monoclinic Mg2ZnCuO4 (space group Pm)
functional: r2SCAN meta-GGA
remark: doubtful: the cell and its end members may not have kept one structure
energy of mixing from MgZnO2 and MgCuO2 in the Pmn21 structure: 79.68 meV/atom